α-cristobalite SiO₂(101) surface with 4.9 single silanol groups per nm², band of the C-C stretch of CH bonded to two C and Hf (the lower in wavenumber of 2 such; one mode per cell) at the reacting site after the step O-Hf(C5H5)(NMe2)2* → O-HfH(C5H5)(NMe2)* + MeN=CH2 (earlier: HfCp(NMe2)3 binds at O-H and loses NMe2 as HNMe2), 1.6 nm² cell
functional: r2SCAN+rVV10
remark: the product may have lower forms
average length of the stretching bonds: 1.416 Å
Cartesian interatomic force constant along the bond: 29.0 eV/Å²